Calculated properties

Task: estimate the DFT-r2SCAN result for a disordered solid solution of Cu2SiSe1.5S1.5 in Cc.
Answer: volume 19.0 Å³ per atom

Q: What does r2SCAN with HSE06 band edges give for a S interstitial (S_i) in SrB2S4 in P21/c (remark: further charges may be stable)?
A: The trap level E_t − E_v (2+/0) is 0.06 eV, the trap depth E_c − E_t (2+/0) is 3.77 eV, the trap level E_t − E_v (0/2-) is 2.99 eV and the trap depth E_c − E_t (0/2-) is 0.84 eV.

Q: What does DFT-HSE06 give for an In2Sr2O5(20-1) slab in C2/m (terminated by a half layer of O, with Sr beneath, from the bulk band edges)?
A: The valence band maximum below the vacuum level is 4.00 eV.

Task: estimate the DFT-r2SCAN result for a RhMg4La(001) slab in Pmma (La-terminated, with 2 Mg beneath).
Answer: direction-averaged surface stress (tensile positive) 1.7 N/m